LaBi3Ge3Se9S3 [R3c] by r2SCAN → volume 29.7 Å3/atom
UOs2 [Fd-3m] by r2SCAN → magnetization M 0.67 μ_B/atom
SrLa2Si2S2(10-14) slab [R-3m] by PBEsol → vacuum work function 3.21 eV
Hf3Ru3GeAs2 [P-62m] by r2SCAN → volume 16.1 Å3/atom
PbTe [P63/mmc], temperature: 300, bands: hse06, carriers: holes, doping: 19 by strained cells' levels (r2SCAN, without spin-orbit coupling) → deformation potential E_def of the valence band 3.8 eV
Be2B3N7 [P-62m] by r2SCAN+rVV10 → shear elastic modulus 83 GPa, elastic modulus (E) 205 GPa
CuGa3P2S2 [Pm], temperature: 300, grain: 20 by r2SCAN → lattice thermal conductivity along [001] at 300 K obtained by solving the BTE with r2SCAN force constants 12.08 W/m·K
Ni2InP(101) slab [Pmmn], without spin polarization by PBEsol → vacuum work function 4.50 eV
YAu8Sc7S16 [Pm], gap: HSE06, wavelength: 589, thickness: 500 by r2SCAN → calculated Kane energy at the minimum direct band gap 0.00 eV
La2SbTe [R-3m] by r2SCAN+rVV10 → density ρ 6.36 g/cc, decomposition energy ΔEd (compound minus competing phases) -5 meV/atom, atomisation energy per atom 5.14 eV/atom, D(EF) 0.45 per eV per atom
K4In3AlP4 [Pm] by r2SCAN+rVV10 → volume 27.7 Å3/atom
BaLa3LuSi3O13 [P63] by r2SCAN → density ρ 5.81 g/cc, decomposition energy ΔEd (compound minus competing phases) 6 meV/atom, atomisation energy per atom 6.82 eV/atom
La6YCd [R32] by r2SCAN → ρph(300 K) along the best-conducting direction (r2SCAN) 287.51 μΩ-cm, ratio of the largest to the smallest principal resistivity calculated with r2SCAN 1.04, phonon-limited resistivity at 77 K from the Ziman formula (r2SCAN) 69.16 μΩ-cm, phonon-limited (1/ρ)(dρ/dT) at T = 300 K from r2SCAN 0.338 % per K, r2SCAN Drude scattering time τ at 300 K 2.8 fs, unscreened plasma frequency ωp from the r²SCAN functional 2.46 eV
MgNbN2 [I41/amd] by r2SCAN → ΔHf -1.26 eV/atom
Li15Mg9Pd11AgSn12 [P3m1] by r2SCAN+rVV10 → density ρ 6.29 g/cc, decomposition energy ΔEd (compound minus competing phases) 17 meV/atom, atomisation energy per atom 3.36 eV/atom, D(EF) 0.29 per eV per atom
CaNi2Cu2Si [Cmmm] by r2SCAN → magnetization M 0.00 μ_B/atom